{"compound": "bare MgO (100) substrate", "system": "C atom (bonded to O and 2 C; one of 2 alike) of intact adsorbed acetylacetone (enol), coverage = 0.71/nm2", "method": "r2SCAN on r2SCAN+rVV10 geometries", "remark": "at best metastable, as a reacted form is lower", "initial-state C 1s CLS range over like atoms (max − min) [eV]": 0.10}